the reaction Rh(Me-amd)(CO)2* → Rh(CO)2* + Me-amd* on Rh(111) precovered with 10.2 H per nm², 1.57 nm² cell, Me-amd: N,N'-dimethylacetamidinate by harmonic transition-state theory on optB88-vdW//rev-vdW-DF2 (remark: the same calculation in rev-vdW-DF2 missed its lab check on clean surfaces' barriers; a ligand is bound by another atom than usual; the barrier may be far too high, as the path may not begin at the reactant's lowest pose; DFT didn't follow the whole path; may be too fast, as any rise to the separated fragments isn't counted) → log10 of the forward rate constant in s⁻¹ (200 °C) 8.9, log10 of the forward rate constant in s⁻¹ (300 °C) 9.5, log10 of the forward rate constant in s⁻¹ (400 °C) 9.9
Ir(hfac)* to Ir* + hfac* on iridium(100), hfac: hexafluoroacetylacetonate by harmonic transition-state theory on rev-vdW-DF2 (remark: this method missed its lab check on barriers; an earlier saddle may be higher; no saddle was found on the path) → log10 of the forward rate constant in s⁻¹ (200 °C) 5.4, log10 of the forward rate constant in s⁻¹ (300 °C) 6.9, log10 of the forward rate constant in s⁻¹ (400 °C) 8.0, log10 of the backward rate constant in s⁻¹ (300 °C, per site at unit coverages) 5.2
the reaction Ru(dmpd)2* → Ru(dmpd)* + dmpd* on Ru(0001) precovered with 7.5 O per nm², 1.59 nm² cell, dmpd: 2,4-dimethylpentadienyl by harmonic transition-state theory on r2SCAN+rVV10//rev-vdW-DF2 (remark: the same calculation in rev-vdW-DF2 missed its lab check on clean surfaces' barriers; the barrier may be far too high, as the path may not begin at the reactant's lowest pose; DFT didn't follow the whole path; the saddle is mainly another motion than the bond's breaking; may be too fast, as any rise to the separated fragments isn't counted) → log10 of the forward rate constant in s⁻¹ (200 °C) 7.6, log10 of the forward rate constant in s⁻¹ (300 °C) 8.6, log10 of the forward rate constant in s⁻¹ (400 °C) 9.3
splitting of chemisorbed AlClI2 into adsorbed AlI2 and a chlorine adatom on Al-terminated NiAl(100) by harmonic transition-state theory on optB88-vdW//rev-vdW-DF2 (remark: the same calculation in rev-vdW-DF2 missed its lab check on barriers) → log10 of the forward rate constant in s⁻¹ (200 °C) 10.1, log10 of the forward rate constant in s⁻¹ (300 °C) 10.6, log10 of the forward rate constant in s⁻¹ (400 °C) 11.0, log10 of the reaction probability per collision from the gas (300 °C) 0.0
surface reaction Mo(CH2CHCHCH2)3_ads → Mo(CH2CHCHCH2)2(CH2CHCCH2)_ads + H_ads on Mo(110) with 11.4 × 10¹⁴ cm⁻² of preadsorbed H, slab cell with a surface area of 1.75 nm² by harmonic transition-state theory on RPBE//rev-vdW-DF2 (remark: may be too fast, as any rise to the separated fragments isn't counted; the reactant is unbound in this method, so this means little) → log10 of the forward rate constant in s⁻¹ (200 °C) 7.7, log10 of the forward rate constant in s⁻¹ (300 °C) 8.7, log10 of the forward rate constant in s⁻¹ (400 °C) 9.4